Simulation summary

[r2SCAN meta-GGA] orthorhombic Mg2O4Pd (space group Cmmm), (010)-oriented surface, outermost layer half a layer of PdO2, subsurface O, from the bulk band edges: electron affinity = 4.67 eV
[r2SCAN meta-GGA] cubic GaIrRuZr (space group F-43m), (110)-oriented surface, outermost layer GaIrRuZr, subsurface GaIrRuZr: isotropic part of the surface stress tensor (positive for tension) = 4.3 N/m